MACE-MPA-0+D3(BJ) (machine-learned potential) predicts that Be1 Cd5 Te6 (R3, no. 146) has an elastic stiffness coefficient c44 of 11.28 GPa, a Poisson's ratio (Voigt–Reuss–Hill average) of 0.353, a longitudinal acoustic velocity (polycrystalline average) of 3.230 km/s, a transverse sound velocity vt of the polycrystalline aggregate of 1.539 km/s and a Debye temperature ΘD from the average sound velocity of 161.6 K.
PBEsol predicts that ordered Mg0.5Cd0.5Mn2Te3 (P3m1, no. 156) (remark: not the ground state) has an elastic stiffness coefficient c44 of 9.66 GPa, a largest single-site spin moment (m_max) of 4.448 μ_B, a Poisson's ratio (Voigt–Reuss–Hill average) of 0.370, a longitudinal acoustic velocity (polycrystalline average) of 3.293 km/s, a transverse sound velocity vt of the polycrystalline aggregate of 1.498 km/s and a Debye temperature ΘD from the average sound velocity of 159.1 K.
optPBE-vdW predicts that Ag1 In2 P1 Se2 (I-4m2, no. 119) has an elastic stiffness coefficient c44 of 17.83 GPa, a Poisson's ratio (Voigt–Reuss–Hill average) of 0.354, a longitudinal acoustic velocity (polycrystalline average) of 3.649 km/s, a transverse sound velocity vt of the polycrystalline aggregate of 1.733 km/s and a Debye temperature ΘD from the average sound velocity of 190.0 K.
PET-MAD-S 1.6 (machine-learned potential) gives Cd3 Mg1 S6 Zn2 (P3m1, no. 156) an elastic stiffness coefficient c44 of 16.54 GPa, a Poisson's ratio (Voigt–Reuss–Hill average) of 0.359, a longitudinal acoustic velocity (polycrystalline average) of 4.647 km/s, a transverse sound velocity vt of the polycrystalline aggregate of 2.180 km/s and a Debye temperature ΘD from the average sound velocity of 257.1 K.
SevenNet-0 (machine-learned potential) predicts that F3 O4 Sb1 Sn3 (R3, no. 146) has an elastic stiffness coefficient c44 of 10.84 GPa, a Poisson's ratio (Voigt–Reuss–Hill average) of 0.134, a longitudinal acoustic velocity (polycrystalline average) of 1.968 km/s, a transverse sound velocity vt of the polycrystalline aggregate of 1.280 km/s and a Debye temperature ΘD from the average sound velocity of 155.9 K.
PBEsol gives Al2 Cu2 Ir1 Pt1 Ti2 (P-4m2, no. 115) an elastic stiffness coefficient c44 of 92.17 GPa, a Poisson's ratio (Voigt–Reuss–Hill average) of 0.384, a longitudinal acoustic velocity (polycrystalline average) of 5.032 km/s, a transverse sound velocity vt of the polycrystalline aggregate of 2.188 km/s and a Debye temperature ΘD from the average sound velocity of 305.7 K.
GFN1-xTB (tight binding) gives Al3PAs2 (P3m1) an elastic stiffness coefficient c44 of 26.47 GPa, a Poisson's ratio (Voigt–Reuss–Hill average) of 0.303, a Vickers hardness predicted by an empirical model of 4.690 GPa, a longitudinal acoustic velocity (polycrystalline average) of 5.710 km/s, a transverse sound velocity vt of the polycrystalline aggregate of 3.037 km/s and a Debye temperature ΘD from the average sound velocity of 363.2 K.
PBEsol predicts that Ag1 Hg2 In1 Se4 (I-42m, no. 121) has an elastic stiffness coefficient c44 of 21.33 GPa, a Poisson's ratio (Voigt–Reuss–Hill average) of 0.375, a longitudinal acoustic velocity (polycrystalline average) of 3.218 km/s, a transverse sound velocity vt of the polycrystalline aggregate of 1.440 km/s and a Debye temperature ΘD from the average sound velocity of 159.2 K.
PBEsol gives As1 Cu1 Ni1 (F-43m, no. 216) an elastic stiffness coefficient c44 of 19.55 GPa, a Drude plasma energy ħω_p averaged over directions of 6.928 eV, a ρ × λ (directional average) of 6.993 10⁻¹⁶ Ω m², a Poisson's ratio (Voigt–Reuss–Hill average) of 0.447, a longitudinal acoustic velocity (polycrystalline average) of 4.597 km/s and a transverse sound velocity vt of the polycrystalline aggregate of 1.419 km/s.
PET-OMAD-S (machine-learned potential) gives As2 Cd1 Ge1 (P-4m2, no. 115) an elastic stiffness coefficient c44 of 35.12 GPa, a Poisson's ratio (Voigt–Reuss–Hill average) of 0.323, a longitudinal acoustic velocity (polycrystalline average) of 4.035 km/s, a transverse sound velocity vt of the polycrystalline aggregate of 2.063 km/s and a Debye temperature ΘD from the average sound velocity of 234.7 K. In experiments on As2 Cd1 Ge1 (I-42d), the Poisson's ratio is 0.32 and the longitudinal speed of sound is 3.78 km/s. In experiments on As2 Cd1 Ge1 (chalcopyrite, I-42d), the Debye temperature is 240.9 K (calorimetric, extrapolated to 0 K).
PBEsol gives As1 Ba1 Hg1 K1 (F-43m, no. 216) an elastic stiffness coefficient c44 of 19.53 GPa, a Poisson's ratio (Voigt–Reuss–Hill average) of 0.255, a longitudinal acoustic velocity (polycrystalline average) of 2.956 km/s, a transverse sound velocity vt of the polycrystalline aggregate of 1.695 km/s and a Debye temperature ΘD from the average sound velocity of 178.7 K.
PBEsol gives K1 Na2 P1 S4 (I-42m, no. 121) an elastic stiffness coefficient c44 of 9.50 GPa.
PET-MAD-S 1.6 (machine-learned potential) predicts that ordered In0.6Al0.4Sb0.2As0.8 (R3m, no. 160) has an elastic stiffness coefficient c44 of 25.57 GPa, a Poisson's ratio (Voigt–Reuss–Hill average) of 0.289, a Vickers hardness predicted by an empirical model of 4.300 GPa, a longitudinal acoustic velocity (polycrystalline average) of 4.390 km/s, a transverse sound velocity vt of the polycrystalline aggregate of 2.389 km/s and a Debye temperature ΘD from the average sound velocity of 263.5 K.
PET-OMAD-S (machine-learned potential) predicts that La1 N1 Ni1 Si1 (P4/nmm, no. 129) has an elastic stiffness coefficient c44 of 1.91 GPa, a Poisson's ratio (Voigt–Reuss–Hill average) of 0.435, a longitudinal acoustic velocity (polycrystalline average) of 4.769 km/s, a transverse sound velocity vt of the polycrystalline aggregate of 1.621 km/s and a Debye temperature ΘD from the average sound velocity of 222.2 K.
PET-OMAD-S (machine-learned potential) predicts that C1 N5 Ti4 V2 (P3m1, no. 156) has an elastic stiffness coefficient c44 of 105.3 GPa, a Poisson's ratio (Voigt–Reuss–Hill average) of 0.266, a longitudinal acoustic velocity (polycrystalline average) of 9.033 km/s, a transverse sound velocity vt of the polycrystalline aggregate of 5.101 km/s and a Debye temperature ΘD from the average sound velocity of 811.5 K.
PET-OMAD-S (machine-learned potential) predicts that In2Al4P5As (P3m1) has an elastic stiffness coefficient c44 of 31.14 GPa, a Poisson's ratio (Voigt–Reuss–Hill average) of 0.291, a Vickers hardness predicted by an empirical model of 5.401 GPa, a longitudinal acoustic velocity (polycrystalline average) of 5.885 km/s, a transverse sound velocity vt of the polycrystalline aggregate of 3.197 km/s and a Debye temperature ΘD from the average sound velocity of 376.5 K.
PET-OMAD-S (machine-learned potential) predicts that C1 N2 Ta3 V3 (P3m1, no. 156) has an elastic stiffness coefficient c44 of 72.26 GPa, a Poisson's ratio (Voigt–Reuss–Hill average) of 0.322, a longitudinal acoustic velocity (polycrystalline average) of 5.696 km/s, a transverse sound velocity vt of the polycrystalline aggregate of 2.921 km/s and a Debye temperature ΘD from the average sound velocity of 427.0 K.
PET-OMat-S (machine-learned potential) gives ZrRh2Li (P4/mmm) an elastic stiffness coefficient c44 of 60.50 GPa, a Poisson's ratio (Voigt–Reuss–Hill average) of 0.323, a longitudinal acoustic velocity (polycrystalline average) of 5.073 km/s, a transverse sound velocity vt of the polycrystalline aggregate of 2.596 km/s and a Debye temperature ΘD from the average sound velocity of 348.8 K.
PET-OMat-S (machine-learned potential) predicts that NbMoSi2 (P3m1) has an elastic stiffness coefficient c44 of 155.4 GPa and a Poisson's ratio (Voigt–Reuss–Hill average) of 0.382.
PBEsol gives Nb2 Ta1 Zr1 (Fm-3m, no. 225) an elastic stiffness coefficient c44 of 25.68 GPa, a Poisson's ratio (Voigt–Reuss–Hill average) of 0.411, a longitudinal acoustic velocity (polycrystalline average) of 4.419 km/s, a transverse sound velocity vt of the polycrystalline aggregate of 1.714 km/s and a Debye temperature ΘD from the average sound velocity of 218.9 K.
PET-MAD-S 1.6 (machine-learned potential) gives ordered CdS0.5Se0.25Te0.25 (P-4m2, no. 115) an elastic stiffness coefficient c44 of 22.93 GPa, a Poisson's ratio (Voigt–Reuss–Hill average) of 0.356, a longitudinal acoustic velocity (polycrystalline average) of 3.696 km/s, a transverse sound velocity vt of the polycrystalline aggregate of 1.749 km/s and a Debye temperature ΘD from the average sound velocity of 191.8 K.
PBEsol gives Au1 La1 S2 (R-3m, no. 166) an elastic stiffness coefficient c44 of -1.18 GPa.
PBEsol gives As1 Ga1 In5 Sb5 (P3m1, no. 156) an elastic stiffness coefficient c44 of 19.57 GPa, a Poisson's ratio (Voigt–Reuss–Hill average) of 0.295, a Vickers hardness predicted by an empirical model of 3.255 GPa, a longitudinal acoustic velocity (polycrystalline average) of 3.622 km/s, a transverse sound velocity vt of the polycrystalline aggregate of 1.954 km/s and a Debye temperature ΘD from the average sound velocity of 203.4 K.
PET-OMAD-S (machine-learned potential) gives Si1 Sr1 Y1 (I4/mmm, no. 139) an elastic stiffness coefficient c44 of 24.30 GPa, a Poisson's ratio (Voigt–Reuss–Hill average) of 0.224, a longitudinal acoustic velocity (polycrystalline average) of 4.463 km/s, a transverse sound velocity vt of the polycrystalline aggregate of 2.662 km/s and a Debye temperature ΘD from the average sound velocity of 285.7 K.
SevenNet-0 (machine-learned potential) gives C1 Cd1 Zr2 (P6_3/mmc, no. 194) an elastic stiffness coefficient c44 of 33.22 GPa, a Poisson's ratio (Voigt–Reuss–Hill average) of 0.351, a longitudinal acoustic velocity (polycrystalline average) of 4.893 km/s, a transverse sound velocity vt of the polycrystalline aggregate of 2.342 km/s and a Debye temperature ΘD from the average sound velocity of 296.6 K.
PET-OMAD-S (machine-learned potential) predicts that Cu1 Ga2 Pt4 Y1 (P4/mmm, no. 123) has an elastic stiffness coefficient c44 of 52.65 GPa, a Poisson's ratio (Voigt–Reuss–Hill average) of 0.369, a longitudinal acoustic velocity (polycrystalline average) of 3.993 km/s, a transverse sound velocity vt of the polycrystalline aggregate of 1.817 km/s and a Debye temperature ΘD from the average sound velocity of 244.9 K.
PBEsol gives ordered Cd0.2Hg0.6Zn0.2Te (R3m, no. 160) an elastic stiffness coefficient c44 of 13.44 GPa, a Poisson's ratio (Voigt–Reuss–Hill average) of 0.343, a longitudinal acoustic velocity (polycrystalline average) of 2.976 km/s, a transverse sound velocity vt of the polycrystalline aggregate of 1.456 km/s and a Debye temperature ΘD from the average sound velocity of 151.6 K.
PET-OMAD-S (machine-learned potential) gives Ti2AgAl3 (P3m1) an elastic stiffness coefficient c44 of 31.52 GPa, a Poisson's ratio (Voigt–Reuss–Hill average) of 0.426, a longitudinal acoustic velocity (polycrystalline average) of 5.005 km/s, a transverse sound velocity vt of the polycrystalline aggregate of 1.797 km/s and a Debye temperature ΘD from the average sound velocity of 239.5 K.
PBEsol predicts that MgYPt2 (Fm-3m) has an elastic stiffness coefficient c44 of 35.92 GPa, a Drude plasma energy ħω_p averaged over directions of 6.925 eV, a ρ × λ (directional average) of 8.794 10⁻¹⁶ Ω m², a Poisson's ratio (Voigt–Reuss–Hill average) of 0.410, a longitudinal acoustic velocity (polycrystalline average) of 3.651 km/s and a transverse sound velocity vt of the polycrystalline aggregate of 1.426 km/s.
rigid-ion Morse (force field) predicts that Ba3 O9 Sn2 Ti1 (P-3m1, no. 164) has an elastic stiffness coefficient c44 of 81.48 GPa, a Poisson's ratio (Voigt–Reuss–Hill average) of 0.260, a longitudinal acoustic velocity (polycrystalline average) of 6.354 km/s, a transverse sound velocity vt of the polycrystalline aggregate of 3.617 km/s and a Debye temperature ΘD from the average sound velocity of 501.4 K.
PBEsol gives Hg3 Mn1 Se4 (P-42m, no. 111) an elastic stiffness coefficient c44 of 20.51 GPa, a largest single-site spin moment (m_max) of 4.083 μ_B, a Poisson's ratio (Voigt–Reuss–Hill average) of 0.385, a longitudinal acoustic velocity (polycrystalline average) of 3.076 km/s, a transverse sound velocity vt of the polycrystalline aggregate of 1.331 km/s and a Debye temperature ΘD from the average sound velocity of 148.6 K.
PET-OMAD-S+D3(BJ) (machine-learned potential) predicts that YZnPS (R-3m) has an elastic stiffness coefficient c44 of 24.07 GPa and a Poisson's ratio (Voigt–Reuss–Hill average) of 0.280.